HSE06 on r2SCAN geometries run on low-density amorphous InGaZnO₄ (4.75 g/cm³), O atom (of a hydroxyl; neighbours Zn at 1.96 Å (which has 4 O), In at 2.22 Å (5 O); H at 0.963 Å; 0.96 Å from the defect) at interstitial H (charge -1; as a hydroxyl; nearest metals Zn at 2.4 Å, In at 2.7 Å, Ga at 3.0 Å, Zn at 3.4 Å and Zn at 4.0 Å) (remark: such values missed their lab check; a learned potential made the glass; metals trap two of the electrons, and in HSE06 such forms are almost never as stable as charge +1; includes a lasting rearrangement of the glass) finished: ¹⁷O C_Q = -7.32 MHz, quadrupole asymmetry parameter η = 0.50
HSE06 ΔSCF on r2SCAN+rVV10 geometries run on OH-terminated α-cristobalite SiO₂(101) bearing 4.9 single Si–OH groups per square nanometer, Xe atom (in FXe; bonded to F, and to O of the surface) of reacted XeF2 (split into FHOXe (with OH from the slab, with no bond to the surface) and F (on Si)), coverage 0.61 per nm² (remark: its lab check passed, but had no case like this; other products may be lower; less sure, as electrons probably drifted into a level that the hole pulls down) finished: Xe 3d5/2 core-level binding energy (CLBE, from the surface's pre-adsorption vacuum level, aligned to one measured peak) = 678.31 eV
rev-vdW-DF2 run on Cp adsorbed on Mo(321) finished: total net Bader charge summed over the adsorbate atoms = -0.52 e, work-function difference between the surface with and without the adsorbate, one adsorbate per 1.11 nm² = -0.46 eV, highest harmonic vibrational frequency of the adsorbate = 3140 cm^-1
DFT (PBEsol) run on Ru, V_Ru-mediated Al_Ru diffusion, path: the lowest for long-range travel (remark: a rival form or path lies close; this method missed its lab check) finished: lowest principal component of the activation elastic dipole tensor, transition state minus the orientation average of the ground state (positive if the crystal expands) = -1.9 eV, middle eigenvalue of ΔP = P_saddle − ⟨P_ground state⟩, with ⟨ ⟩ the average over orientations (positive for lattice expansion) = -0.3 eV, ΔP_max, largest principal elastic dipole of the transition state after subtracting the orientation-averaged ground-state dipole (positive for dilatation of the crystal) = 12.0 eV
hybrid DFT (HSE06) run on baddeleyite-type HfO₂, substitutional nitrogen impurity at the oxygen site, charge +2, spin 1/2, on the O site with 3 Hf at a mean 2.08 Å, about C1 symmetry, nucleus: Hf with 7 O at 2.05 to 2.27 Å, 3.1 Å from the atom with the most spin (remark: the isotropic part lacks core polarization) finished: principal component of A(¹⁷⁷Hf) with the smallest absolute value = 15.3 MHz, intermediate-magnitude principal value of the ¹⁷⁷Hf hyperfine tensor = 15.3 MHz, ¹⁷⁷Hf HFC principal value A_ii (greatest in magnitude) = 20.0 MHz